Cd2TeSe (No. 115) by r2SCAN+rVV10 and r2SCAN -> dimensionless Fröhlich coupling strength for electrons 0.320, stabilisation energy of the electron polaron 7.4 meV, conduction-band polaron mass 0.094 m0, hole Fröhlich parameter αh 0.742, polaron binding energy for holes 17 meV, effective longitudinal optical phonon frequency 23 meV
lithium vanadium pyrophosphate (LiVP2O7) (No. 4) by r2SCAN+U and HSE06 -> maximum thickness-shear-mode (TSM) coupling coefficient k² 1.4 %, maximum effective transverse piezoelectric stress constant of a clamped thin film 0.26 C/m2, maximum piezoelectric energy-harvesting figure of merit (FOM) 1.3 GPa